Simulation summary

BEEF-vdW gives a neutral Ta vacancy in TaNbW2 [Fm-3m] (32-atom cell, from the pure elements) (remark: doubtful: it includes the strain energy of another functional's geometry) an E_f of 4.82 eV. PET-MAD-S 1.6 (machine-learned potential) predicts that a neutral aluminum vacancy defect (site 1 of 6) in Al6NbNi3Ta2 [Cm] (pure-element reservoirs, 36-atom supercell) has an E_f of 2.19 eV. PET-OMAD-S (machine-learned potential) predicts that neutral aluminum on the titanium site in AlCTi2 [R-3m] (pure-element reservoirs, 28-atom supercell) has an E_f of 1.66 eV. GGA-PBEsol gives a neutral indium vacancy defect (8-fold site) in Ag7In6 [R-3m] (Ag-rich limit, 26-atom supercell) (remark: doubtful) an E_f of 0.64 eV. GGA-PBEsol gives a neutral oxygen vacancy defect (4-fold site) in InIrO6Sr2 [C2/m] (pure-element reservoirs, 30-atom supercell) an E_f of 3.44 eV. GGA-PBEsol gives a neutral copper interstitial defect in Cl6KMnSb [P312] (pure-element reservoirs, 27-atom supercell) an E_f of 1.45 eV. HSE predicts that a neutral silver vacancy defect (site 3 of 5) in Ag12InSn3 [P4/mmm] (pure-element reservoirs, 32-atom supercell) (remark: doubtful: it includes the strain energy of another functional's geometry) has an E_f of 0.66 eV. LDA gives a neutral K interstitial in KHBrI [Pm] (48-atom cell, from the pure elements) (remark: doubtful: it includes the strain energy of another functional's geometry) an E_f of 0.07 eV. r²SCAN gives a neutral iron vacancy defect in FeHf4Zn3 [P4/mmm] (pure-element reservoirs, 32-atom supercell) (remark: doubtful: it includes the strain energy of another functional's geometry) an E_f of 1.59 eV. r2SCAN+rVV10 gives the neutral yttrium self-interstitial in As3CuNi4Y2 [P-4m2] (pure-element reservoirs, 30-atom supercell) an E_f of 3.51 eV. r²SCAN gives neutral copper on the gold site (12-fold site) in Au8CuSn2 [Immm] (pure-element reservoirs, 33-atom supercell) an E_f of -0.20 eV. PET-OMat-S (machine-learned potential) predicts that a neutral As vacancy (site 1 of 2) in Ga3N2As [P3m1] (36-atom cell, from the pure elements) has an E_f of -2.20 eV. r2SCAN+D3(BJ)-ATM gives a neutral C interstitial in Ca2In8Ga [P4/mmm] (33-atom cell, from the pure elements) (remark: doubtful: it includes the strain energy of another functional's geometry) an E_f of 2.30 eV. GGA-PBEsol predicts that a neutral tantalum vacancy defect in M'-lutetium tantalate [P2/c] (pure-element reservoirs, 24-atom supercell) has an E_f of 17.37 eV. GGA-PBEsol gives neutral silicon on the germanium site in Ge2Si6TaTi3 [C222] (pure-element reservoirs, 24-atom supercell) an E_f of -0.31 eV. r2SCAN+SOC gives a neutral Ca vacancy in CaZr3N4 [P63/mmc] (48-atom cell, from the pure elements) (remark: doubtful: it includes the strain energy of another functional's geometry) an E_f of 2.38 eV.